First-principles data

According to HSE06 (partly with r2SCAN force constants) + T-matrix and Boltzmann transport, a La dopant on a Ge site (La_Ge) in zinc-blende Ge₀.₅Si₀.₅ (ordered model, charge -1, La relaxed off the site, like an interstitial beside a vacancy, no free-carrier scattering, 1e20 defects/cm³) (remark: the same calculation in r2SCAN missed its lab check on dopants that give free carriers; from a small supercell, whose images affect the defect strongly; the real, disordered material conducts heat much less well; rough, as an atom is too loosely held to be harmonic) has a lattice thermal conductivity at 300 K with defect scattering from the mass difference only of 69.7 W m-1 K-1 and a κ_L (300 K, defect IFC perturbation only) of 23.5 W m-1 K-1. At the PBEsol (partly with r2SCAN force constants) + T-matrix and Boltzmann transport level, Ta at a substitutional site (Ta_Ge) in germanium-I (charge -1, 2 unpaired electrons, no free-carrier scattering) (remark: the same calculation in r2SCAN missed its lab check on dopants that give free carriers; leaves out scattering by the defect's spin or reorientation; from a small supercell, whose images affect the defect strongly; the host's gap nearly or wholly closes in this functional; sensitive to a small gap between the defect's levels) shows a k_L (300 K, defect conc. 1e17 cm⁻³) of 49.8 W m-1 K-1, a lattice thermal conductivity at 300 K for a defect concentration of 1 × 10¹⁸ cm⁻³ of 48.7 W m-1 K-1, a lattice thermal conductivity at 300 K for a defect concentration of 1 × 10¹⁹ cm⁻³ of 42.2 W m-1 K-1, a lattice thermal conductivity at 300 K for a defect concentration of 1 × 10²⁰ cm⁻³ of 26.4 W m-1 K-1 and a phononic thermal conductivity at 300 K with 1 × 10²¹ defects per cubic centimetre of 10.3 W m-1 K-1. At the HSE06 (partly with r2SCAN force constants) + T-matrix and Boltzmann transport level, a B dopant on a N site (B_N) in wurtzite aluminum nitride (charge -2, no free-carrier scattering, 1e20 defects/cm³, averaged over directions) (remark: the same calculation in r2SCAN missed its lab check on dopants that give free carriers; the change in the bonds probably reaches beyond the atoms calculated) shows a lattice thermal conductivity at 300 K with defect scattering from the mass difference only of 338 W m-1 K-1. At the PBEsol (partly with r2SCAN force constants) + T-matrix and Boltzmann transport level, interstitial Fe in 3C-SiC (F-43m) (neutral, 2 unpaired electrons) (remark: the same calculation in r2SCAN missed its lab check; leaves out scattering by the defect's spin or reorientation; may not be converged in the phonon mesh; from a small supercell, whose images affect the defect strongly; the force constants are rough) shows a k_L (300 K, defect conc. 1e17 cm⁻³) of 481 W m-1 K-1, a lattice thermal conductivity at 300 K for a defect concentration of 1 × 10¹⁸ cm⁻³ of 462 W m-1 K-1, a lattice thermal conductivity at 300 K for a defect concentration of 1 × 10¹⁹ cm⁻³ of 365 W m-1 K-1 and a lattice thermal conductivity at 300 K for a defect concentration of 1 × 10²⁰ cm⁻³ of 191 W m-1 K-1. At the HSE06 (partly with r2SCAN force constants) + T-matrix and Boltzmann transport level, Te at a substitutional site (Te_Si) in diamond cubic silicon (charge +1, 1 unpaired electron, no free-carrier scattering, 1e20 defects/cm³) (remark: the same calculation in r2SCAN missed its lab check on dopants that give free carriers; leaves out scattering by the defect's spin or reorientation; from a small supercell, whose images affect the defect strongly) shows a κ_L (300 K, boundary MFP 20 nm) of 13.2 W m-1 K-1, a κ_L (300 K, boundary MFP 100 nm) of 23.4 W m-1 K-1 and a κ_L (300 K, boundary MFP 1000 nm) of 33.1 W m-1 K-1. According to HSE06 (partly with r2SCAN force constants) + T-matrix and Boltzmann transport, a Nb dopant on a Zn site (Nb_Zn) in indium gallium zinc oxide (R3m, #160) (ordered model, charge +3, no free-carrier scattering, 1e20 defects/cm³) (remark: the same calculation in r2SCAN missed its lab check on dopants that give free carriers; the defect's scattering is probably a little low; the real, disordered material conducts heat much less well) has a 300 K lattice thermal conductivity k_⊥c of 19.9 W m-1 K-1 and a κ_L ∥ c at 300 K of 13.7 W m-1 K-1. According to PBEsol (partly with r2SCAN force constants) + T-matrix and Boltzmann transport, a S dopant on a N site (S_N) in β-silicon nitride (2c (on the threefold axis) N site, charge +1, no free-carrier scattering, averaged over directions) (remark: the same calculation in r2SCAN missed its lab check on dopants that give free carriers; the defect's scattering is probably a little low; this method makes the pure crystal's conductivity far too high) has a k_L (300 K, defect conc. 1e17 cm⁻³) of 163 W m-1 K-1, a lattice thermal conductivity at 300 K for a defect concentration of 1 × 10¹⁸ cm⁻³ of 161 W m-1 K-1, a lattice thermal conductivity at 300 K for a defect concentration of 1 × 10¹⁹ cm⁻³ of 147 W m-1 K-1, a lattice thermal conductivity at 300 K for a defect concentration of 1 × 10²⁰ cm⁻³ of 99.9 W m-1 K-1 and a phononic thermal conductivity at 300 K with 1 × 10²¹ defects per cubic centimetre of 46.1 W m-1 K-1. According to HSE06 (partly with r2SCAN force constants) + T-matrix and Boltzmann transport, a Mg dopant on an In site (Mg_In) in c-indium oxide (C2-symmetric In site, charge +1, no free-carrier scattering) (remark: the same calculation in r2SCAN missed its lab check on dopants that give free carriers; the defect's scattering is probably a little low) has a k_L (300 K, defect conc. 1e17 cm⁻³) of 12.8 W m-1 K-1, a lattice thermal conductivity at 300 K for a defect concentration of 1 × 10¹⁸ cm⁻³ of 12.7 W m-1 K-1, a lattice thermal conductivity at 300 K for a defect concentration of 1 × 10¹⁹ cm⁻³ of 12.5 W m-1 K-1, a lattice thermal conductivity at 300 K for a defect concentration of 1 × 10²⁰ cm⁻³ of 11.2 W m-1 K-1 and a phononic thermal conductivity at 300 K with 1 × 10²¹ defects per cubic centimetre of 7.10 W m-1 K-1.